Calculated properties

| Crystal | Space group | System | Theory | Density of states within about 0.4 eV of the Fermi level [states/eV per atom] |
|---|---|---|---|---|
| cubic YB6 | Pm-3m | Sn-for-Y substitution, 1 in every 8 substituted | optB88-vdW | 0.129 |
| tetragonal La2Pd2PAsO2 | P4mm | Sn-for-As substitution, 1 in every 4 substituted | rev-vdW-DF2 | 0.361 |